Computed values

Compound, Case, Theory, "Mean bond length of N to its host neighbors in the outermost layer, with that site's H taken off [Å]"
H-covered 4H-SiC(11-20), "neutral N atom on Si's site, in-plane supercell area 1.07 nm²", r²SCAN+rVV10, 1.53